Computed values

According to MACE-MPA-0 (machine-learned potential), Mo2IrSi3 (P4/mmm) has an E_form of -0.24 eV per atom. According to LDA+SOC, SnGe (F-43m) has a theoretical electronic band gap of 0.00 eV.